MnS6F2 (space group C2/m) by r²SCAN+rVV10 (remark: not the ground state) -> volume 18.5 Å³ per atom
Y2NiF8 (space group C2/m), (001) surface, 8.6 Å film by r²SCAN+rVV10 -> largest spin moment on one atom 1.756 μB
intermetallic Nb2VPd9 (space group P4/mmm), neutral niobium monovacancy, 24-atom cell by DFT (r2SCAN) (remark: doubtful) -> density of states within about 0.4 eV of the Fermi level 0.512 states/eV per atom, spin polarisation near the Fermi level 36.08 %
intermetallic NbV4W5 (space group P4/mmm) by hybrid DFT (HSE06) -> density of states within about 0.2 eV of the Fermi level 0.671 states/eV per atom